Computed values

Q: What does optB88-vdW//r2SCAN+rVV10 give for the reaction Ru(tmm)(CO)3 → Ru(CO)3* + tmm* (Ru(tmm)(CO)3 = tricarbonyl(trimethylenemethane)ruthenium) on bare NiAl(110) slab (0.92 nm² cell) (remark: r2SCAN+rVV10 missed its lab check on barriers; a higher saddle may lie on the way; the adsorbed molecule has a nearly broken bond; the saddle covers only part of the step; the saddle may be that of another motion)?
A: The activation barrier (from the adsorbed state) is 0.34 eV.

Q: What does RPBE//r2SCAN+rVV10 give for the reaction Rh(acac)3 → C15H20O6Rh* + H* (by C-H scission; Rh(acac)3 = tris(acetylacetonato)rhodium) on Cu (111), bare (1.48 nm² cell) (remark: r2SCAN+rVV10 missed its lab check on barriers; a lower, reacted state exists)?
A: The activation barrier (from the adsorbed state) is 1.52 eV.

Q: What does HSE06-D3(BJ)//r2SCAN+rVV10 give for the reaction F* + Hf(NMe2)4 → NMe2* + HfF(NMe2)3 (Hf(NMe2)4 = tetrakis(dimethylamido)hafnium) on non-crystalline HfO2 with an areal fluorine density of 6.7 atoms nm⁻² (1.19 nm² cell) (remark: r2SCAN+rVV10 missed its lab check on barriers; crowded by its periodic images; one patch of a glass that a learned potential made; the slab has a lower form)?
A: The activation barrier (from the adsorbed state) is 0.71 eV and the transition-state energy (relative to the separated reactants) is -2.22 eV.

Q: What does rev-vdW-DF2//r2SCAN+rVV10 give for the reaction Ru(cymene)(chd·H)* + H2 → RuH(cymene)(chd·H)* + H* (with that H on an atom that held the fragment) on β-Si3N4(0001) with 6.0 OH and 6.0 NH per nm², carrying the product of O-H* + Ru(cymene)(chd) → O-Ru(cymene)(chd·H)* (1.50 nm² cell) (remark: not checked against measurements; a lower path may exist; the slab has a lower form)?
A: The activation barrier (from the adsorbed state) is 1.10 eV and the transition-state energy (relative to the separated reactants) is 1.00 eV.

Q: What does r2SCAN+rVV10 give for the reaction Si-H* + RuCp2 → Si-Ru(C5H5)* + CpH (with further changes of bonds; RuCp2 = bis(cyclopentadienyl)ruthenium) on (OH + H)/Si(100)-(2×1) (1 OH and 1 H per dimer, all OH on the same side of the row) (1.18 nm² cell) (remark: this method missed its lab check on barriers)?
A: The activation barrier (from the adsorbed state) is 2.43 eV and the transition-state energy (relative to the separated reactants) is 1.55 eV.

Task: estimate the r2SCAN+rVV10 result for the reaction Ru(tmm)(CO)3 → Ru(tmm)(CO)2* + CO* (Ru(tmm)(CO)3 = tricarbonyl(trimethylenemethane)ruthenium) at a full inhibitor layer of 1,3-diisopropylimidazol-2-ylidene (bound by IiPr → C9H15N2* + ½ H2; 1.7 per nm²) on bare TiN(100) (1.78 nm² cell) (remark: not checked against measurements; from a constrained structure, not a true saddle; its electronic state is in doubt).
Answer: activation barrier (from the adsorbed state) 0.98 eV

Task: estimate the RPBE//r2SCAN+rVV10 result for the reaction SiMe2(NMe2)2 → C6H17N2Si* + H* (by C-H scission, with the H going to the surface's N; SiMe2(NMe2)2 = bis(dimethylamino)dimethylsilane) on bare cubic TaN(100), distorted (1.54 nm² cell) (remark: r2SCAN+rVV10 missed its lab check on barriers; a structure isn't fully relaxed; its electronic state is in doubt; the ideal slab's distortion is peculiar to this cell).
Answer: activation barrier (from the adsorbed state) 0.93 eV and transition-state energy (relative to the separated reactants) 1.30 eV

Q: What does ωB97M-V//r2SCAN+rVV10 give for the reaction C4H10O3P* + H2O → BuPO3H2 + OH* at a full inhibitor layer of butylphosphonic acid (bound by BuPO3H2 + OH* → PC4H10O3* + H2O; 5.4 per nm²) on amorphous Al2O3 with 7.2 OH per 100 Å² of surface (1.11 nm² cell) (remark: r2SCAN+rVV10 missed its lab check on layers' densities and losses; one patch of a glass that a learned potential made; the reference surface relaxed to a lower form; the slab has a lower form)?
A: The activation barrier (from the adsorbed state) is 1.14 eV and the transition-state energy (relative to the separated reactants) is 0.71 eV.

Q: What does rev-vdW-DF2//r2SCAN+rVV10 give for the reaction Mo(NtBu)2(NMe2)* + H2 → MoH(NtBu)2* + HNMe2 on wurtzite CoO(0001) with 5.7 bridging OH per nm² (a model of cobalt's native oxide), carrying the product of O-H* + Mo(NtBu)2(NMe2)2 → O-Mo(NtBu)2(NMe2)* + HNMe2 (1.40 nm² cell) (remark: not checked against measurements; the reference surface relaxed to a lower form; this method nearly closes the oxide's gap)?
A: The activation barrier (from the adsorbed state) is 1.27 eV, the transition-state energy (relative to the separated reactants) is 1.21 eV, the reaction energy (from the separated reactants to the adsorbed products) is -0.16 eV, the reaction energy (from the separated reactants to the separated products) is 0.97 eV and the desorption energy of the gaseous product is 1.12 eV.

Task: estimate the rev-vdW-DF2//r2SCAN+rVV10 result for the reaction Ge-H* + AsH3 → Ge-AsH2* + H2 on 2×1-reconstructed Ge(100) with both atoms of each dimer terminated by one H apiece (1.28 nm² cell) (remark: r2SCAN+rVV10 missed its lab check on barriers; a lower path may exist).
Answer: activation barrier (from the adsorbed state) 1.61 eV and transition-state energy (relative to the separated reactants) 1.42 eV

Q: What does r2SCAN+rVV10 give for the reaction O-H* + MoF6 → O-MoF5* + HF on Si0.5Ge0.5(100) whose mixed Si-Ge dimers bear OH on Si and H on Ge, on alternating sides of the row (1.22 nm² cell) (remark: this method missed its lab check on barriers; an electron probably moves on adsorption; one random arrangement of the alloy)?
A: The activation barrier (from the adsorbed state) is 0.57 eV.

Task: estimate the rev-vdW-DF2//r2SCAN+rVV10 result for the reaction C3H9Si* → CH3* + C2H6Si* at a full inhibitor layer of (dimethylamino)trimethylsilane (bound by SiMe3(NMe2) → SiC3H9* + C2H6N*; 1.1 per nm²) on Ru(0001) with a (2×2) overlayer of 0.25 ML O in hcp hollow sites (1.76 nm² cell) (remark: r2SCAN+rVV10 missed its lab check on layers' densities and losses).
Answer: activation barrier 1.04 eV